First-principles data

## HfNbN2 in P-6m2, hexagonal, substitutional bismuth on the niobium site (site 1 of 2), 1 out of 12
PBEsol results
substitution energy: 6.3 eV